monoclinic Sc5SiSe2S3 (space group C2/m) / DFT-r2SCAN / density of states within about 0.4 eV of the Fermi level 0.227 states/eV per atom / energy of mixing from Sc5SiSe5 and Sc5SiS5 in the C2/m structure 12.15 meV/atom
monoclinic GaZn8Ag2(001) surface (space group C2/m), slab thickness = 6.3 Å / DFT-PBEsol (remark: doubtful: the k-mesh, or the interpolation on it, may be too coarse) / work function 4.42 eV